Mn₂FeVO₆ [P4/mmm]
functional: DFT (PBE)
electronic DOS in a window of about ±0.2 eV centered on the Fermi energy: 0.300 states/eV per atom
spin polarisation in the vicinity of the Fermi level: -58.28 %
max. atomic spin moment ms: 4.515 μ_B